We ran r2SCAN+rVV10 on a gain peak (mostly the O-H stretch of hydrogen-bonded OH bonded to Si) in the infrared difference spectrum (after less before, reacting groups only, field normal to the surface, 20 cm-1 line width) of the step Hf-O-H* + SiH(NMe2)3 → Hf-O-SiH(NMe2)2* + HNMe2 (earlier: HfCl4 binds at O-H and loses Cl as HCl, then H2O replaces the grafted group's Cl with OH, releasing HCl (three times)) on α-cristobalite SiO2(101) with a single-silanol density of 4.9 nm⁻² (1.6 nm² surface cell) (remark: not checked against measurements; the product may have lower forms) and found that its per-cell gain in infrared absorption intensity, given as that of one equally tall line is 720 km/mol.